compound & space group & case & functional & remark & formation energy relative to that of off-center O on Al's site [eV] \\
\hline
cubic AlPt & P213, No. 198 & O at a vacancy of Pt near Pt on Al's site & RPBE & not checked against measurements & -1.07 \\